an O vacancy with added F near the interface of SiO2 on the polar faces of 4H-SiC (0.9 Å into the amorphous SiO2 from interface 1, the Si face, (0001), of 4H-SiC against SiO2) was studied in r2SCAN (remark: one site in one model; shallow levels aren't counted; the passivant doesn't stay bonded at the defect), where its equilibrium charge state for EF = E_VBM of 4H-SiC equals 1 e and its stable charge q for a Fermi energy at the 4H-SiC conduction-band edge equals -1 e.